Computed values

1. near-interfacial V_O defect with one H atom added, a-ZrO2 on a-Al2O3, depth in a-ZrO2 = 5.4 Å, relative to interface 1: DFT-r2SCAN (remark: one site in one model; a metastable level in HSE06; the glass itself may hold the carrier; the passivant doesn't stay bonded at the defect; includes a wider rearrangement of the stack; the same calculation in HSE06 missed its lab check) E(+3/+2) − EV, with EV of amorphous ZrO2 3.20 eV
2. vacant O site near the boundary between non-crystalline ZrO2 and non-crystalline SiO2, a-SiO2 side, 1.4 Å from interface 2, local coordination 2 Si + 1 Zr: DFT-HSE06 (remark: one site in one model; a metastable level; this method missed its lab check) E(+2/+1) − EV, with EV of amorphous ZrO2 4.19 eV, conduction band minimum of amorphous ZrO2 minus the (+2/+1) charge transition level 0.87 eV, E(+2/+1) − EV, with EV of amorphous SiO2 4.66 eV, conduction band minimum of amorphous SiO2 minus the (+2/+1) charge transition level 2.81 eV, E(+1/0) − EV, with EV of amorphous ZrO2 3.08 eV, conduction band minimum of amorphous ZrO2 minus the (+1/0) charge transition level 1.98 eV